Calculated properties

| Compound | Space group | Method | Remark | Mixing enthalpy with respect to I41/amd YVO4 and I41/amd ScVO4 [meV per atom] |
|---|---|---|---|---|
| YScV2O8 | I-4m2 | DFT (LDA) | doubtful: it includes the strain energy of another functional's geometry | 15.69 |